First-principles data

1. tetragonal Rh5Ag2 (space group No. 139), uniaxial [001] strain of +1%: PBEsol volume 14.4 Å³/atom
2. rhombohedral Pb3HgSe3Te (space group No. 160): MACE-MPA-0 (machine-learned potential) volume 34.6 Å³/atom
3. monoclinic Cd2SrCs2S4 (space group No. 12): LDA mean electron mass 0.26 m_e
4. trigonal Au7Cu2 (space group No. 162): r2SCAN density of states within about 0.4 eV of the Fermi level 0.261 states/eV per atom, highest zone-centre vibration of the computed cell 171.8 cm⁻¹